Simulation summary

SCAN run on HfTa2Ge4Si2 in P2 (remark: doubtful: it includes the strain energy of another functional's geometry) finished: energy of mixing from Ta3Ge4Si2 and Hf3Ge4Si2 in the C222 structure = -14.15 meV/atom